{"formula": "the reaction CH3CH2I* → C2H5* + I* on Ru(0001) precovered with 2.5 acac per nm²", "case": "1.59 nm² cell, acac: acetylacetonate", "xc": "r2SCAN+rVV10//rev-vdW-DF2", "remark": "the same calculation in rev-vdW-DF2 missed its lab check on clean surfaces' barriers; the clean surface's cell may differ in width", "energy of the transition state less that on the clean surface, both relative to the gas [eV]": 0.03}
{"formula": "the reaction Ru(Me-amd)2(CO)2* → Ru(Me-amd)(CO)2* + Me-amd* on Al-terminated RuAl(100) precovered with 22.3 Ru per nm²", "case": "1.61 nm² cell, Me-amd: N,N'-dimethylacetamidinate", "xc": "harmonic transition-state theory on RPBE//rev-vdW-DF2", "remark": "the surface itself rearranges; the layer rearranges into a higher form than its reference, and a lower one may exist; the search may have missed a lower arrangement of the layer; no saddle, as the path falls straight to the products; may be too fast, as any rise to the separated fragments isn't counted", "log10 of the reaction probability per collision from the gas (300 °C)": 0.0}
{"formula": "the gas-phase protolysis BF2CH3 + HF → BF3 + CH4", "xc": "transition-state theory with Eckart tunneling on CCSD(T)//ωB97X-D3(BJ)", "remark": "the same calculation in ωB97M-V missed its lab check on rates", "log10 of the rate constant in cm³ molecule⁻¹ s⁻¹ (100 °C, high-pressure limit)": -30.1, "log10 of the rate constant in cm³ molecule⁻¹ s⁻¹ (200 °C, high-pressure limit)": -26.7, "log10 of the rate constant in cm³ molecule⁻¹ s⁻¹ (300 °C, high-pressure limit)": -24.5, "log10 of the rate constant in cm³ molecule⁻¹ s⁻¹ (400 °C, high-pressure limit)": -22.9}
{"formula": "initially bare Au(111), after adsorbing 20.6 Cl per nm²", "case": "removal of one surface atom as AuCl(g), 0.87 nm² cell", "xc": "r2SCAN+rVV10", "remark": "not checked against measurements; a lower structure may exist; a rebuilt layer, which a real surface needn't reach; an upper bound", "removal energy (at the easiest site found, with any ligands taken from the surface) [eV]": 3.55}
{"formula": "non-crystalline In–Ga–Zn oxide with [In]:[Ga]:[Zn] = 3:1:1", "case": "Ga atom (bonded to 4 O; 1.65 Å from the defect) at an O vacancy (charge +2; the missing O was bonded to 2 In and 1 Ga; nearest metals Ga at 1.7 Å, In at 2.1 Å, In at 2.3 Å, In at 3.2 Å and Ga at 3.3 Å)", "xc": "LAK on r2SCAN geometries", "remark": "such values missed their lab check; a learned potential made the glass", "quadrupole coupling C_Q of ⁷¹Ga [MHz]": 19.2}
{"formula": "reaction Zr(cyclo[C(CH2)CHCHCHCH])(CH3O)(MeCp)(CH3)* → Zr(CH3O)(MeCp)(CH3)* + cyclo[C(CH2)CHCHCHCH]* on Al-terminated D023-ZrAl3(110)", "xc": "r2SCAN+rVV10//rev-vdW-DF2", "remark": "this method puts whole depositions too far uphill", "reaction energy (each species adsorbed separately) [eV]": -0.41}
{"formula": "NbBr5 + SiCl4 → NbBr4Cl + SiBrCl3 (gas-phase ligand exchange)", "xc": "PW6B95-D3(BJ)//ωB97X-D3(BJ)", "remark": "not checked against measurements", "activation enthalpy at 298 K (from separated reactants, singlet path) [kJ/mol]": 83.5}
{"formula": "AlH3(N(CH3)3) adsorbed on Al/Ni-terminated NiAl(110) precovered with 3.0 (EtCp) per nm²", "case": "periodic surface cell of 1.64 square nanometres", "xc": "rev-vdW-DF2", "shortest bond from adsorbate Al to surface Ni [Å]": 2.42, "shortest bond from adsorbate Al to surface Al [Å]": 2.86, "shortest bond from adsorbate H to surface Ni [Å]": 1.56, "Al-N bond length within the adsorbate [Å]": 2.13, "longest C-N bond length within the adsorbate [Å]": 1.49, "longest Al-H bond length within the adsorbate [Å]": 1.83}
{"formula": "unmodified aluminum (111)", "case": "ordered monolayer of the carboxylic acid C7H6O2 (R-COOH → RCOO* + ½ H2, R = phenyl)", "xc": "rev-vdW-DF2", "remark": "not checked against measurements; a thicker slab binds a little more weakly; a small difference, which magnifies errors", "reaction energy per added molecule (on going from 3.63 to 4.15 per nm², negative if favourable) [eV]": -2.6, "reaction energy per added molecule (on going from 4.15 to 4.84 per nm², negative if favourable) [eV]": -2.2}
{"formula": "reaction Ni(cyclo[C(CHCH3)CHCHCHCH])* → Ni* + cyclo[C(CHCH3)CHCHCHCH]* on Ni-terminated δ-Ni2Si(100) (axes b < a < c) precovered with 15.3 Si per nm²", "case": "periodic surface cell of 1.05 square nanometres", "xc": "rev-vdW-DF2", "remark": "this method missed its lab check on clean surfaces' barriers; the saddle has no imaginary mode on a rigid slab; DFT didn't follow the whole path; the saddle is mainly another motion than the bond's breaking", "activation barrier from the adsorbed reactant [eV]": 0.80, "reverse activation barrier from the separately adsorbed products [eV]": 0.74}
{"formula": "unmodified TiC (100) surface", "case": "ordered monolayer of the phosphonic acid C12H27O3P (R-PO(OH)2 → RPO3H* + ½ H2, R = dodecyl), surface density 3.06 molecules per nm², 2 in each cell", "xc": "optB88-vdW on rev-vdW-DF2 geometries", "remark": "not checked against measurements", "reaction energy per molecule (from the uncoated surface and the gas, negative if favourable) [eV]": -3.17}
{"formula": "Mo3Si", "sg": "Pm-3n", "case": "Ir migration by the vacancy mechanism, on Mo's site, paired with a vacancy of Mo", "xc": "r2SCAN meta-GGA", "remark": "not checked against measurements", "solute-vacancy binding energy (positive if they attract) [eV]": 0.84}
{"formula": "non-crystalline In–Ga–Zn oxide with [In]:[Ga]:[Zn] = 1:4:1", "case": "O atom (bonded to 1 In, 2 Ga and 1 Zn; 3.18 Å from the defect) at an O vacancy (charge 0; the missing O was bonded to 3 Ga; nearest metals Ga at 1.4 Å, Ga at 1.7 Å, Ga at 2.0 Å, Ga at 3.3 Å and Ga at 3.7 Å)", "xc": "r2SCAN meta-GGA", "remark": "not checked against measurements; a learned potential made the glass; includes a lasting rearrangement of the glass; with the core hole its sign may differ", "initial-state O 1s binding-energy shift (relative to its element's mean in the defect-free film) [eV]": 0.10, "initial-state O 1s binding-energy shift (relative to the same atom without the defect) [eV]": 0.14}
{"formula": "β-Si3N4(0001) with 6.0 NH2 and 6.0 NH per nm²", "case": "reaction N-H* + Mn(EtCp)2 → N-Mn(EtCp)* + EtCpH (first ligand exchange), 1.50 nm² cell", "xc": "r2SCAN+rVV10", "remark": "not checked against measurements; the gas's spin state is unsure", "adsorption energy before reaction (negative if bound) [eV]": -1.15, "reaction energy (from the separated reactants to the separated products) [eV]": 0.30, "reaction energy (from the separated reactants to the separated products, at the best site found) [eV]": -0.34, "reaction energy (from the separated reactants to the adsorbed products, before desorption) [eV]": -0.01}
{"formula": "YAG (Y3Al5O12)", "sg": "Ia-3d", "case": "Au on Al's site, on the 24d site with 4 O neighbours at a mean 1.77 Å", "xc": "r2SCAN with HSE06 band edges", "zero phonon line (electron capture at charge 0) [eV]": 3.29, "relaxation energy (electron capture at charge 0) [eV]": 1.67, "mean phonon energy (electron capture at charge 0) [meV]": 59, "lower bound on the Huang Rhys factor (electron capture at charge 0)": 28.5, "classical barrier to nonradiative capture (electron capture at charge 0) [eV]": 0.39, "emission width at 300 K (electron capture at charge 0) [eV]": 0.82}
{"formula": "glassy LaAlO3", "case": "reaction Al-O + CH3OH → Al-OCH3 + H-O of one molecule with one Al-O bond, at one 1.78 Å bond picked for a low transition state and for a low product, with the attacked Al bonded to 4 O, and the leaving O to 3 Al and 1 La at angles of 91°, 92° and 175° to the bond, at the transition state", "xc": "r2SCAN+rVV10", "remark": "a learned potential made the glass; other bonds change too; the attacked bond doesn't fully break", "Bader charge of the attacked Al [e]": 2.49, "Bader charge of the leaving O [e]": -1.60, "Bader charge of the molecule's O [e]": -1.30, "Bader charge of the transferred H [e]": 0.63}